DFT results

PBEsol run on amorphous SiO2 with a surface OH density of 4.1 nm⁻², band of the O-H stretch of OH bonded to Si (one mode per cell) at the reacting site after the step O-H* + O-HfI3* → (O)2HfI2* + HI (earlier: HfI4 binds at O-H and loses I as HI), cell area 1.5 nm² (remark: one small patch, and a learned potential made the glass; the product may have lower forms) finished: mean bond length ⟨r⟩ of the stretching bonds = 0.973 angstrom
r2SCAN+rVV10 run on 4H-SiC(0001) passivated with one OH group per surface silicon, band of the Si-O stretch of OH bonded to Si (the lower in wavenumber of 2 such; 3 modes per cell) at the reacting site after the step O-H* + Hf(NMe2)4 → O-Hf(NMe2)3* + HNMe2, cell area 1.0 nm² (remark: an idealized termination; the product may have lower forms) finished: mean bond length ⟨r⟩ of the stretching bonds = 1.652 angstrom, bond-projected interatomic force constant in Cartesian coordinates = 23.4 eV/Å²
r2SCAN+rVV10 run on bare Ru(0001), band of the antisymmetric N-C stretch of CH3 bonded to N (the highest in wavenumber of 3 such; one mode per cell) at the reacting site after the step Ti(NMe2)4 → Ti(NMe2)3* + NMe2*, 1.0 nm² cell (remark: the product may have lower forms) finished: mean bond length ⟨r⟩ of the stretching bonds = 1.444 angstrom, bond-projected interatomic force constant in Cartesian coordinates = 20.3 eV/Å²
r2SCAN+rVV10 run on amorphous InGaZnO4 with a surface OH density of 6.9 nm⁻², band of the O-H stretch of hydrogen-bonded OH bonded to Ga and In (one mode per cell) at the reacting site before the step O-H* + AlMe3 → O-AlMe2* + CH4, cell area 1.2 nm² (remark: one small patch, and a learned potential made the glass) finished: mean bond length ⟨r⟩ of the stretching bonds = 0.983 angstrom, bond-projected interatomic force constant in Cartesian coordinates = 40.0 eV/Å², H···O hydrogen bond distance = 1.81 angstrom
PBEsol run on clean Mo(110) surface, band of the antisymmetric Mo-O stretch of OH bonded to three Mo (one mode per cell) at the reacting site after the step H2O → OH* + H* (H2O dissociates at a bond to H), cell area 1.1 nm² (remark: the product may have lower forms) finished: mean bond length ⟨r⟩ of the stretching bonds = 2.181 angstrom
rev-vdW-DF2 run on clean monoclinic ZrO2(-111) surface, band of the Hf-O stretch of O bonded to Hf and two Zr (mixed with the skeletal bend at Zr bonded to seven O; one mode per cell) at the reacting site after the step HfCl4 → HfCl3* + Cl*, cell area 1.3 nm² (remark: the product may have lower forms) finished: mean bond length ⟨r⟩ of the stretching bonds = 1.980 angstrom
r2SCAN+rVV10 run on β-Si3N4(0001) with 6.0 OH and 6.0 NH per nm², band of the O-H stretch of hydrogen-bonded OH bonded to Si (4 modes per cell) at the reacting site before the step O-H* + Hf(NMe2)4 → O-Hf(NMe2)3* + HNMe2, 1.5 nm² cell finished: mean bond length ⟨r⟩ of the stretching bonds = 0.971 angstrom, bond-projected interatomic force constant in Cartesian coordinates = 44.1 eV/Å², H···N hydrogen bond distance = 2.00 angstrom
r2SCAN+rVV10 run on (2×1) Si(001) with H termination everywhere else, band of the Ge-Si stretch of SiH3 bonded to Ge (one mode per cell) at the reacting site after the step Si2H6(g) → SiH3* + SiH3* (at neighbouring atoms of two dimers in one row (bare Si and bare Ge)), cell area 2.4 nm² (remark: the product may have lower forms) finished: mean bond length ⟨r⟩ of the stretching bonds = 2.373 angstrom, bond-projected interatomic force constant in Cartesian coordinates = 8.5 eV/Å²
r2SCAN+rVV10 run on bare C-type (bixbyite) In2O3(111), band of the Hf-Cl stretch of Cl bonded to Hf (mixed with the In-O stretch of O bonded to Hf and two In; the higher in wavenumber of 2 such; one mode per cell) at the reacting site after the step HfCl4 → HfCl3* + Cl*, cell area 1.8 nm² (remark: the product may have lower forms) finished: mean bond length ⟨r⟩ of the stretching bonds = 2.316 angstrom, bond-projected interatomic force constant in Cartesian coordinates = 15.0 eV/Å², contribution of the assigned motion to the band = 64 %
PBEsol run on hydroxylated monoclinic HfO2(-111) with terminal and bridging OH densities of 2.3 and 2.3 nm⁻² respectively, band of the antisymmetric Ru-C stretch of CH bonded to two C and Ru (one mode per cell) at the reacting site after the step O-H* + Ru(EtCp)(dmpd) → O-Ru(EtCp)* + Hdmpd (dmpd = 2,4-dimethylpentadienyl), cell area 1.3 nm² (remark: the product may have lower forms) finished: mean bond length ⟨r⟩ of the stretching bonds = 2.125 angstrom
r2SCAN+rVV10 run on clean germanium (100) surface with p(2×2) dimer buckling, band of the antisymmetric C-H stretch of CH3 bonded to N (the lower in wavenumber of 2 such; 2 modes per cell) at the reacting site after the step Hf(NMe2)4 → Hf(NMe2)3* + NMe2*, cell area 1.3 nm² (remark: the product may have lower forms) finished: mean bond length ⟨r⟩ of the stretching bonds = 1.100 angstrom, bond-projected interatomic force constant in Cartesian coordinates = 27.9 eV/Å²
PBEsol run on bare W(110), band of the W-O stretch of O bonded to C and two W (mixed with the skeletal bend at C bonded to O, Ru and three W; one mode per cell) at the reacting site after the step Ru(dmbd)(CO)3 → Ru(dmbd)(CO)2* + CO* (dmbd = 2,3-dimethylbutadiene), 1.1 nm² cell (remark: the product may have lower forms) finished: mean bond length ⟨r⟩ of the stretching bonds = 2.225 angstrom
r2SCAN+rVV10 run on bare Ir(111), band of the symmetric Ru-C stretch of CH bonded to two C and Ru (one mode per cell) at the reacting site after the step Ru(EtCp)2 → C14H17Ru* + H* (Ru(EtCp)2 dissociates at a C-H bond of an ethyl's CH3), 1.0 nm² cell (remark: the product may have lower forms) finished: mean bond length ⟨r⟩ of the stretching bonds = 2.180 angstrom, bond-projected interatomic force constant in Cartesian coordinates = 6.3 eV/Å², contribution of the assigned motion to the band = 52 %
rev-vdW-DF2 run on clean Si0.75Ge0.25(001) (2 × 1), band of the Si-H stretch of SiH bonded to three Si (one mode per cell) at the reacting site after the step PH3(g) → PH2* + H* (at the two atoms of one dimer (bare Si and bare Si)), cell area 2.4 nm² (remark: the product may have lower forms) finished: mean bond length ⟨r⟩ of the stretching bonds = 1.504 angstrom